DFT results

We ran RPBE on Nb at a Σ = 13 (31-40)[0001] symmetric tilt GB in hexagonal close-packed Ru (1 solute atom per 0.83 nm²) (remark: only its sign in r2SCAN was checked against measurements; the host has moments that may be an artifact) and found that its Rice-Wang embrittlement energy per solute atom, signed negative for embrittlers and positive for cohesion enhancers, solute at its lowest-energy site on either fracture surface is 0.25 eV.
We ran DFT-PBEsol on fcc Cu symmetric tilt Σ5 (310)/[001] GB with Rh solute (1 solute atom per 0.81 nm²) (remark: only its sign in r2SCAN was checked against measurements) and found that its solute-induced change in the work of separation per solute atom in the Rice-Wang model, solute staying where cleavage leaves it (negative = embrittling) is 0.75 eV.
When Mn at the coincidence interface of Mo(110) with two sheets of graphene (one solute atom per 1.12 nm², matched at 16:22 surface cells, rotated by 6.2°, graphene strained by -0.1% and -2.6%) is calculated with rev-vdW-DF2 (remark: the same calculation in r2SCAN missed its lab check; an idealized interface, with no sites tried inside the graphene), the change in ideal cleavage energy per impurity atom with the impurity staying on graphene (Rice–Wang, negative if weakening) is 3.70 eV.
When Mo (bcc) sigma-5 (210)[001] symmetric tilt boundary containing Pb (1 solute atom per 0.89 nm²) is calculated with RPBE (remark: only its sign in r2SCAN was checked against measurements), the Rice-Wang embrittlement energy per solute atom, signed negative for embrittlers and positive for cohesion enhancers, solute at its lowest-energy site on either fracture surface is -2.72 eV.
When Si at the Σ11 (332)[1-10] symmetric tilt grain boundary in bcc W (1 solute atom per 0.94 nm²) is calculated with DFT-PBEsol (remark: only its sign in r2SCAN was checked against measurements), the solute-induced change in the work of separation per solute atom in the Rice-Wang model, solute staying where cleavage leaves it (negative = embrittling) is -1.07 eV.
We ran DFT-PBEsol on Mn-for-Ru substitution at the coincidence-site-lattice interface of RuAl(110) with O-terminated α-quartz SiO2(0001) (1 solute per 1.26 nm², 10:6 surface unit cell match, twist angle 0°, SiO2 strain 1.1% and -1%) (remark: the same calculation in r2SCAN missed its lab check; an idealized interface, with no sites tried inside the SiO2; the partner has distorted; the interface was relaxed in a higher electronic state; the conductor would break within itself first; the fracture surfaces are metastable; the bare oxygen-rich face may have a lower form) and found that its free-surface minus interface segregation energy per solute atom (Rice-Wang, negative = embrittling), with the solute on the RuAl fracture surface is 0.55 eV.
When W in place of Al at the Al3Sc(111) / TaN(0001) (WC-type, Ta-terminated) coincidence interface (1 solute per 0.87 nm², 1:4 surface unit cell match, twist angle 0°, TaN strain -1.6% and -1.6%) is calculated with DFT-r2SCAN (remark: this method missed its lab check; an idealized interface, with no sites tried inside the TaN; the host has moments that may be an artifact; the conductor would break within itself first), the free-surface minus interface segregation energy per solute atom (Rice-Wang, negative = embrittling), with the solute on the TaN fracture surface is 1.71 eV and the change in work of separation per unit area, solute on the TaN fracture surface is 0.32 J m⁻².
We ran DFT-r2SCAN on Co substituting for W at the (211) twin boundary in C11b WSi2 (one solute atom per 0.85 nm²) (remark: not checked against measurements) and found that its Rice-Wang embrittlement energy per solute atom, signed negative for embrittlers and positive for cohesion enhancers, solute at its lowest-energy site on either fracture surface is -1.60 eV, its change in work of separation per unit area (solute at its most stable site on either fracture surface) is -0.30 J m⁻² and its surface segregation energy from a substitutional site in bulk WSi2, solute at its most stable site on either fracture surface (negative if bound) is -2.38 eV.